At the GGA-PBEsol level, Pt3Co3Fe2 (P-4m2) (sheared by +3% between the [001] and [100] axes) shows an average distance from each atom to its closest neighbor of 2.535 Å, a shortest Fe–X distance (X in the first shell) of 2.511 Å and a longest Fe bond length in the first coordination shell of 2.712 Å. At the GGA-PBE level, VTa3O10 (Pm) (with the lattice vectors of Ta3NbO10) shows an average distance from each atom to its closest neighbor of 1.874 Å and a mean distance d_avg of the 6 nearest atoms from the V site of 1.977 Å. At the GGA-PBEsol level, ScAlN2 (C2/m) (+3% biaxial strain in the (001) plane, other dimensions held) shows an average distance from each atom to its closest neighbor of 2.120 Å, a shortest Sc–X distance (X in the first shell) of 2.141 Å and a longest Sc bond length in the first coordination shell of 2.265 Å. According to GGA-PBEsol, AlCuMo3Nb3 (R3) (sheared by +2.4% between the [11-20] and [0001] axes) has an average distance from each atom to its closest neighbor of 2.552 Å, a shortest Mo–X distance (X in the first shell) of 2.464 Å and a longest Mo bond length in the first coordination shell of 3.141 Å. According to GGA-PBEsol, FePtNi2 (Pmmm) (+1.6% biaxial strain in the (001) plane, other dimensions held) has an average distance from each atom to its closest neighbor of 2.519 Å, a shortest Ni–X distance (X in the first shell) of 2.463 Å and a longest Ni bond length in the first coordination shell of 2.755 Å. At the GGA-PBEsol level, Sr2TiTaO6 (P4/mmm) (+4.5% shear strain between [110] and [001]) shows an average distance from each atom to its closest neighbor of 2.120 Å, a shortest Ta–X distance (X in the first shell) of 1.984 Å and a longest Ta bond length in the first coordination shell of 1.986 Å. At the r²SCAN level, AlGa2In3P6 (Cm) (uniaxial ε_[100] = +2%, ε⊥ = 0) shows an average distance from each atom to its closest neighbor of 2.428 Å, a shortest Ga–X distance (X in the first shell) of 2.380 Å and a longest Ga bond length in the first coordination shell of 2.447 Å. At the GGA-PBE level, GaLiSTe (Pm) (with the lattice vectors of InGaSTe) shows an average distance from each atom to its closest neighbor of 2.480 Å and a mean distance d_avg of the 4 nearest atoms from the Li site of 2.773 Å. According to GGA-PBEsol, Ni3Sn4 (C2/m) (+1.6% biaxial strain in the (010) plane, other dimensions held) has an average distance from each atom to its closest neighbor of 2.592 Å, a shortest Ni–X distance (X in the first shell) of 2.547 Å and a longest Ni bond length in the first coordination shell of 2.779 Å. According to PBE+D3(BJ), Mo2S3Se (P-3m1) (+3% shear strain between [1-100] and [11-20]) has an average distance from each atom to its closest neighbor of 2.411 Å, a shortest Mo–X distance (X in the first shell) of 2.387 Å and a longest Mo bond length in the first coordination shell of 2.527 Å. At the PBE+D3(BJ) level, WS2 (P63/mmc) (+3% shear strain between [11-20] and [0001]) shows an average distance from each atom to its closest neighbor of 2.406 Å, a shortest S–X distance (X in the first shell) of 2.406 Å and a longest S bond length in the first coordination shell of 2.409 Å. At the LDA level, RuTiV2O8 (Imm2) (on the lattice of HfTiV2O8) shows an average distance from each atom to its closest neighbor of 1.841 Å and a mean distance d_avg of the 6 nearest atoms from the Ru site of 1.991 Å.